Computed values

formula; symmetry; system; theory; remark; isotropic hyperfine constant a(²⁹Si) [MHz]; axial component b of the ²⁹Si hyperfine tensor (A∥ = a + 2b) [MHz]
4H-SiC; P63mc; Cl on C's site next to a vacancy of Si, 4H polytype, charge +1, spin 1, on the hexagonal site of Si and the quasi-cubic site of C, about Cs symmetry, nucleus: Si with 4 C at 1.82 to 1.91 Å, 4.52 Å from the atom with the most spin; r²SCAN on HSE06 geometries; the isotropic part lacks core polarization; 9.69; -0.79
silicon; -; Ga-B pair (Ga_{Si}–B_{Si}), charge -1, spin 1/2, about C3v symmetry, nucleus: Si with 4 Si at 2.36 Å, 6.47 Å from the atom with the most spin, mean of 3 alike; HSE06 hybrid DFT; "probably depends on the cell's size; the isotropic part lacks core polarization"; -2.42; -1.73
α-quartz silicon dioxide; P3_221, #154; B substitutional on Si, charge 0, spin 1/2, about C1 symmetry, nucleus: Si with 4 O at 1.61 to 1.62 Å, 3.54 Å from the atom with the most spin; DD-PBE0 on HSE06 geometries; the isotropic part lacks core polarization; 1.54; -0.39
beta-silicon nitride; -; Ti substitutional on Si, charge -1, spin 1/2, about Cs symmetry, nucleus: Si with 4 N at 1.68 to 1.76 Å, 3.0 Å from the atom with the most spin, mean of 2 alike; DD-PBE0 on HSE06 geometries; the isotropic part lacks core polarization; -16.3; 0.52
sinoite (disilicon dinitride oxide); -; N vacancy defect, charge -2, spin 1/2, about C1 symmetry, nucleus: Si with 1 O at 1.63 Å and 3 N at 1.72 to 1.74 Å, 5.13 Å from the atom with the most spin; r²SCAN on HSE06 geometries; the isotropic part lacks core polarization; -43.8; -1.76
zinc blende SiGe; -; Ge vacancy defect, an ordered alloy, charge -3, spin 1/2, about C2v symmetry, nucleus: Si with 3 Ge at 2.44 to 2.46 Å, 3.1 Å from the atom with the most spin, mean of 2 alike; DD-PBE0 on HSE06 geometries; "a lower, rearranged state exists; the state is in doubt; rough, as it's sensitive to the k-mesh; the isotropic part lacks core polarization"; 21.5; 0.11